{"compound": "CaCoRuGe₂ (calcium cobalt ruthenium germanide)", "space_group": "I4̄m2", "system": "+0.8% uniaxial strain along [001]", "method": "DFT (r2SCAN)", "average volume per atom [Å^3/atom]": 17.2}
{"compound": "NiPtO₄ (nickel platinum oxide)", "space_group": "P3̄m1", "system": "-3% uniaxial strain along [0001]", "method": "rVV10", "average volume per atom [Å^3/atom]": 10.8}
{"compound": "K₄WO₅ (potassium tungsten oxide)", "space_group": "I4", "method": "DFT (r2SCAN)", "average volume per atom [Å^3/atom]": 17.5}
{"compound": "CsAlS₂ (cesium aluminum sulfide)", "space_group": "C2/c", "system": "-1.5% uniaxial strain along [010]", "method": "DFT (r2SCAN)", "average volume per atom [Å^3/atom]": 31.0}
{"compound": "VOCl2", "space_group": "C2/m", "method": "rev-vdW-DF2", "remark": "doubtful: it relaxed to a cell whose proportions differ from the given one's by over 8%", "average volume per atom [Å^3/atom]": 18.2}
{"compound": "ordered K₀.₇₅Na₀.₂₅NbO₃", "space_group": "Im3̄m", "method": "DFT (r2SCAN)", "average volume per atom [Å^3/atom]": 12.6}
{"compound": "Hf₄N₅ (hafnium nitride)", "space_group": "C2/m", "method": "DFT (r2SCAN)", "average volume per atom [Å^3/atom]": 12.7}
{"compound": "LaVS₄ (lanthanum vanadium sulfide)", "space_group": "I4₁/a", "method": "revPBE0", "average volume per atom [Å^3/atom]": 24.0}